First-principles data

Q: What does transition-state theory on r2SCAN+rVV10 give for trimethylaluminium adsorbed on a full inhibitor layer of aniline (bound by aniline → C6H6N* + ½ H2; 2.7 per nm²), less one molecule per cell, on clean tungsten (110) surface (cell footprint 1.48 nm², gas pressure set to 10 Pa) (remark: not checked against measurements; with estimated vibrations)?
A: The log10 of the equilibrium fractional coverage by the intact molecule, ignoring reactions (250 °C) is 0.0.

Q: What does transition-state theory on optB88-vdW//r2SCAN+rVV10 give for bis(N,N'-diisopropylacetamidinato)manganese adsorbed on clean copper (111) surface (surface cell area 1.48 nm²) (remark: not checked against measurements; crowded by its periodic images; the adsorbed molecule has a nearly broken bond)?
A: The Arrhenius activation energy of molecular desorption (250 °C) is 2.13 eV, the log10 of the rate constant of molecular desorption in s⁻¹ (150 °C) is -2.8, the log10 of the rate constant of molecular desorption in s⁻¹ (250 °C) is 2.0, the log10 of the rate constant of molecular desorption in s⁻¹ (350 °C) is 5.3 and the log10 of the rate constant of molecular desorption in s⁻¹ (450 °C) is 7.6.

Q: What does transition-state theory on r2SCAN+rVV10 give for GaCl3 adsorbed on amorphous HfO2 surface with an OH density of 6.7 nm⁻² (cell footprint 1.19 nm², gas pressure set to 10 Pa) (remark: not checked against measurements; includes a surface proton's move; one patch of a glass that a learned potential made)?
A: The log10 of the equilibrium fractional coverage by the intact molecule, ignoring reactions (250 °C) is 0.0.

Task: estimate the transition-state theory on rev-vdW-DF2//r2SCAN+rVV10 result for tricarbonyl(trimethylenemethane)ruthenium adsorbed on a full inhibitor layer of phenylphosphonic acid (bound by PhPO3H2 → PC6H6O3* + ½ H2; 1.9 per nm²), less one molecule per cell, on clean ruthenium (0001) surface (surface cell area 1.57 nm²) (remark: not checked against measurements; with estimated vibrations).
Answer: Arrhenius activation energy of molecular desorption (250 °C) 3.38 eV, log10 of the rate constant of molecular desorption in s⁻¹ (150 °C) -22.1, log10 of the rate constant of molecular desorption in s⁻¹ (250 °C) -14.4 and log10 of the rate constant of molecular desorption in s⁻¹ (350 °C) -9.2

Task: estimate the rev-vdW-DF2//r2SCAN+rVV10 result for RuO4 adsorbed on bare W-terminated (0001) surface of WC (surface cell area 0.88 nm²) (remark: not checked against measurements; a bond of the adsorbed molecule is much longer than in the gas; a lower, reacted state exists).
Answer: molecular adsorption energy (negative if bound) -7.18 eV

Q: What does transition-state theory on optB88-vdW//r2SCAN+rVV10 give for the reaction O-H* + MoF6 → O-MoF5* + HF on GaN(0001) with 3/4 ML OH and 1/4 ML H2O on the top-layer Ga atoms (cell footprint 1.05 nm², gas pressure set to 10 Pa) (remark: r2SCAN+rVV10 missed its lab check on sticking probabilities; a higher saddle may lie on the way; includes a surface proton's move; the polar slab has an unscreened field; the slab has a lower form)?
A: The Arrhenius activation energy of the reaction from the adsorbed state (250 °C) is 0.53 eV and the log10 of the rate constant of the reaction from the adsorbed state in s⁻¹ (250 °C) is 8.7.

Q: What does r2SCAN+rVV10 give for the reaction O-H* + HfCl4 → O-HfCl3* + HCl at a full inhibitor layer of (dimethylamino)dimethyl(3,3,3-trifluoropropyl)silane (bound by SiMe2(C2H4CF3)(NMe2) + H* → SiC5H10F3* + C2H7N; 2.1 per nm²), less one molecule per cell, on amorphous SiO2 surface with an OH density of 4.1 nm⁻² (surface cell area 1.45 nm²) (remark: not checked against measurements; one patch of a glass that a learned potential made; the slab has a lower form)?
A: The transition-state energy (relative to the separated reactants) is -0.30 eV, the activation barrier (from the adsorbed state) is 0.62 eV, the shift of the transition-state energy by the inhibitor (inhibited less uninhibited surface, each at its best site) is 0.43 eV, the reaction energy (from the separated reactants to the adsorbed products) is -0.63 eV and the reaction energy (from the separated reactants to the separated products) is -0.21 eV.

Task: estimate the ωB97M-V//r2SCAN+rVV10 result for the reaction [C8H18O3P]* + Mo(CO)6 → [C8H18O3P]Mo(CO)5* + CO at a full inhibitor layer of octylphosphonic acid (bound by OctPO3H2 + NH2* → PC8H18O3* + NH3; 4.3 per nm²), less one molecule per cell, on amorphous Si3N4 with 4.3 NH2 and 4.3 NH per nm² (1.16 nm² cell) (remark: not checked against measurements; its edge-sharing tetrahedra may be unusually reactive; one patch of a glass that a learned potential made; the reference layer relaxed to a lower form; the slab has a lower form).
Answer: transition-state energy (relative to the separated reactants) 1.22 eV, activation barrier (from the adsorbed state) 1.76 eV, reaction energy (from the separated reactants to the adsorbed products) 0.42 eV and reaction energy (from the separated reactants to the separated products) 0.43 eV

Q: What does rev-vdW-DF2//r2SCAN+rVV10 give for the reaction Ru(EtCp)2 → C14H17Ru* + H* (by C-H scission, on the surface's metal atoms; Ru(EtCp)2 = bis(ethylcyclopentadienyl)ruthenium) at a full inhibitor layer of (dimethylamino)dimethyl(octyl)silane (bound by SiMe2(nOct)(NMe2) → SiC12H28N* + ½ H2; 1.1 per nm²), less one molecule per cell, on bare TiN(100) (1.78 nm² cell) (remark: not checked against measurements)?
A: The reaction energy (from the separated reactants to the adsorbed products) is -0.22 eV.

Q: What does r2SCAN+rVV10 give for the reaction O-H* + MoO2Cl2 → O-MoO2Cl* + HCl at a full inhibitor layer of pinacolborane (bound by HBpin + H* → BC6H12O2* + H2; 2.7 per nm²), less one molecule per cell, on amorphous Al2O3 surface with an OH density of 7.2 nm⁻² (surface cell area 1.11 nm²) (remark: not checked against measurements; one patch of a glass that a learned potential made; other bonds change too; the slab has a lower form)?
A: The reaction energy (from the separated reactants to the adsorbed products) is -1.59 eV and the reaction energy (from the separated reactants to the separated products) is -0.76 eV.

Task: estimate the optB88-vdW//r2SCAN+rVV10 result for the reaction Mo(NtBu)2(NMe2)* + H2 → MoH(NtBu)2* + HNMe2 (with further changes of bonds) on O-Mo(NtBu)2(NMe2)* on amorphous TiO2 (4.1 OH nm⁻²) formed from (tBuN)2(NMe2)2Mo and O-H* by HNMe2 elimination (surface cell area 1.46 nm²) (remark: not checked against measurements; one patch of a glass that a learned potential made; other bonds change too; the precursor's own reaction is doubtful).
Answer: activation barrier (from the adsorbed state) 0.50 eV, transition-state energy (relative to the separated reactants) 0.37 eV, reaction energy (from the separated reactants to the adsorbed products) -0.58 eV, reaction energy (from the separated reactants to the separated products) 0.52 eV and desorption energy of the gaseous product 1.10 eV

Q: What does transition-state theory on rev-vdW-DF2//r2SCAN+rVV10 give for the reaction Hf(NMe2)4 → C8H23HfN4* + H* (by C-H scission; Hf(NMe2)4 = tetrakis(dimethylamido)hafnium) at a full inhibitor layer of butanal (bound by butanal → C4H7O* + ½ H2; 6.1 per nm²), less one molecule per cell, on clean cobalt (0001) surface (cell footprint 1.47 nm², gas pressure set to 10 Pa) (remark: not checked against measurements; a product has no bond to the surface, and might desorb; an unconfirmed saddle; the inhibitors move aside, over an unknown barrier; the reference layer relaxed to a lower form; with estimated vibrations)?
A: The log10 of the reverse rate constant in s⁻¹ (250 °C) is 4.9.

Q: What does transition-state theory on r2SCAN+rVV10 give for the reaction O-H* + HfCl4 → O-HfCl3* + HCl at a full inhibitor layer of butylphosphonic acid (bound by BuPO3H2 → PC4H10O3* + H*; 2.8 per nm²) on wurtzite-type CoO(0001) surface with a bridging OH coverage of 5.7 nm⁻² (model of the native oxide of Co) (cell footprint 1.40 nm², gas pressure set to 10 Pa) (remark: not checked against measurements; an unconfirmed saddle; other bonds change too; with estimated vibrations)?
A: The log10 of the prefactor of the reaction from the adsorbed state in s⁻¹ (250 °C) is 13.1.

Task: estimate the transition-state theory on HSE06-D3(BJ)//r2SCAN+rVV10 result for the reaction MoCl5 → MoCl4* + Cl* on hydroxylated hexagonal La2O3(0001) slab with a surface OH concentration of 10.0 nm⁻² (cell footprint 1.20 nm², gas pressure set to 10 Pa) (remark: r2SCAN+rVV10 missed its lab check on sticking probabilities; a higher saddle may lie on the way; a lower path may exist; includes a rearrangement of the surface; other bonds change too; the product can fall back, so it assumes a further step that takes 1 s; the slab has a lower form; the surface has many forms, and lower ones may exist).
Answer: log10 of the net rate per site in s⁻¹, ignoring competing reactions (150 °C) 1.8, log10 of the net rate per site in s⁻¹, ignoring competing reactions (250 °C) 1.6, log10 of the net rate per site in s⁻¹, ignoring competing reactions (350 °C) 1.5 and log10 of the net rate per site in s⁻¹, ignoring competing reactions (450 °C) 1.5

Task: estimate the transition-state theory on optB88-vdW//r2SCAN+rVV10 result for the reaction Hf(NMe2)4 → C8H23HfN4* + H* (by C-H scission, on the surface's metal atoms; Hf(NMe2)4 = tetrakis(dimethylamido)hafnium) at a full inhibitor layer of butanethiol (bound by BuSH → C4H9S* + ½ H2; 5.0 per nm²), less one molecule per cell, on Mo(110)-(2×1)-O (0.5 ML, threefold hollow sites) (cell footprint 1.82 nm², gas pressure set to 10 Pa) (remark: not checked against measurements; a product has no bond to the surface, and might desorb; an unconfirmed saddle; the inhibitors move aside, over an unknown barrier; the reference layer relaxed to a lower form; with estimated vibrations).
Answer: log10 of the reverse rate constant in s⁻¹ (250 °C) 9.0

Task: estimate the rev-vdW-DF2//r2SCAN+rVV10 result for the reaction Si-H* + HfCp(NMe2)3 → Si-Hf(C5H5)(NMe2)2* + HNMe2 (HfCp(NMe2)3 = (cyclopentadienyl)tris(dimethylamido)hafnium) on 4H-SiC(0001), with one H on each top Si atom (0.98 nm² cell) (remark: not checked against measurements; on the hexagonally stacked one of this polytype's two terraces).
Answer: reaction energy (from the separated reactants to the separated products) 0.87 eV